First-principles data

Q: What does HSE06 hybrid DFT give for a (001)-oriented orthorhombic KLiCu₂Cl₄ surface [I222] (12.0 Å slab)?
A: The calculated bandgap is 3.9 eV.

Task: estimate the MACE-MPA-0 (machine-learned potential) result for monoclinic Ga₂AlAs₃ [Cc].
Answer: Debye temperature (elastic) 310.5 K

Q: What does HSE06 hybrid DFT give for a (100)-oriented tetragonal CoPt₄Ni₄ surface [I4/mmm] (11.9 Å slab)?
A: The calculated bandgap is 0.0 eV.

Task: estimate the DFT-LDA result for ZrTi4Ir [C2/m].
Answer: average DOS within approximately ±0.2 eV of the Fermi level 1.203 states/eV per atom

Q: What does r2SCAN+SOC give for a (001)-oriented tetragonal LuPb₂ surface [I4/mmm] (11.0 Å slab)?
A: The electron work function is 4.5 eV.

Q: What does MACE-MPA-0 (machine-learned potential) give for tetragonal Sn₃AsTe₂ [I4/mmm]?
A: The G_VRH is 20.59 GPa, the Young's modulus (Voigt–Reuss–Hill average) is 52.89 GPa, the C11 is 73.62 GPa, the C12 is 44.43 GPa, the C13 is 17.57 GPa and the C33 is 67.84 GPa.

Task: estimate the PBEsol+DMFT result for the neutral palladium vacancy (VPd) in monoclinic MnFePdNi [Cm] (calculated in a cell of 32 atoms).
Answer: largest long-lived d-shell local moment in the paramagnetic state 2.670 Bohr magnetons and maximum equal-time d-shell moment 3.131 Bohr magnetons

Task: estimate the DFT (PBEsol) result for the neutral chromium vacancy (VCr) in tetragonal SrCrNiP₂ [I-4m2] (25-atom cell, μ_i = μ_i(pure element)).
Answer: formation energy E_f 0.6 eV

Q: What does DFT (PBEsol) give for Co3PdNi [R3m]?
A: The atomic volume is 11 Å^3/atom.

Task: estimate the HSE06 hybrid DFT result for substitutional iron on the tungsten site (FeW) in monoclinic SrWO₄ [C2/c] (substituted fraction x = 1/4).
Answer: calculated maximum bandgap in the neighbourhood of the Fermi energy 3.591 eV, calculated ε(lowest unoccupied) − ε(highest occupied) 3.591 eV, total spin moment m_s of the cell 2 Bohr magnetons and maximum local spin moment 1.506 Bohr magnetons

Task: estimate the HSE06 hybrid DFT result for a (010)-oriented monoclinic Al₅P₄Sb surface [Cm] (5.9 Å slab).
Answer: average nearest-neighbour interatomic distance 2.368 Å, film thickness (nucleus to nucleus) 4.865 Å and smallest interatomic separation 2.310 Å

Q: What does HSE06 hybrid DFT give for the (100) surface of Rh2In5 [C2/m] (13.2 Å film) (remark: doubtful: it includes the strain energy of another functional's geometry)?
A: The surface energy γ is 1.0 J/m^2.

Task: estimate the DFT (PBEsol) result for substitutional tin on the sulfur site (SnS) (site 8 of 8) in trigonal ZnS [P3m1] (substituted fraction x = 1/24) (remark: doubtful).
Answer: total spin moment m_s of the cell 0.119 Bohr magnetons and maximum local spin moment 0.021 Bohr magnetons

Task: estimate the TASK result for a (110)-oriented tetragonal NaAuC₂ surface [P4/mmm] (7.9 Å slab).
Answer: ionisation energy 5.4 eV

Q: What does r2SCAN+SOC give for a (11-20)-oriented rhombohedral HfTiV₂N₄ surface [R3m] (7.5 Å slab)?
A: The average DOS within approximately ±0.2 eV of the Fermi level is 0.487 states/eV per atom.

Q: What does HSE06 hybrid DFT give for a (001)-oriented triclinic Ba₂PN₃ surface [P-1] (18.8 Å slab)?
A: The ionisation energy is 3.7 eV.

Q: What does DFT (PBEsol) give for thortveitite-type In₂Si₂O₇?
A: The average distance d_avg from In to the 6 nearest atoms is 2.175 Å.

Task: estimate the r2SCAN+rVV10 result for a (001)-oriented monoclinic V₇W₂Mo₂ surface [C2/m] (5.7 Å slab).
Answer: electron work function 4.0 eV

Task: estimate the BEEF-vdW result for the (10-10) surface of Mg3Ag2Ga4Al2 [P-3m1] (7.6 Å film).
Answer: average DOS within approximately ±0.2 eV of the Fermi level 0.386 states/eV per atom

Task: estimate the BEEF-vdW result for the neutral lanthanum vacancy (VLa) in trigonal La₃FeAl₃Si₂ [P31m] (27-atom cell, μ_i = μ_i(pure element)) (remark: doubtful: it includes the strain energy of another functional's geometry).
Answer: formation energy E_f 3.6 eV

Q: What does r2SCAN meta-GGA give for monoclinic Ag₂NiAlTe₄ [C2]?
A: The calculated bandgap is 0.0 eV.

Q: What does r2SCAN meta-GGA give for a neutral copper interstitial defect (Cuᵢ) in monoclinic Ga₆N₅Sb [Pm] (calculated in a cell of 24 atoms)?
A: The largest displacement of a host atom is 0.891 Å.

Task: estimate the HSE06 hybrid DFT result for a neutral Ga vacancy (site 3 of 3) in Y2AuZn3Ga4 [P-4m2] (30-atom cell, from the pure elements) (remark: doubtful: it includes the strain energy of another functional's geometry).
Answer: formation energy E_f 0.9 eV

Task: estimate the EAM (force field) result for a (100)-oriented tetragonal ZrPd₃ surface [I4/mmm] (4.0 Å slab).
Answer: surface energy γ 1.7 J/m^2